{"formula": "PtHfSe2S2", "sg": "R-3m, rhombohedral", "xc": "r2SCAN+D4", "mean atomic volume [A^3/atom]": 22.9}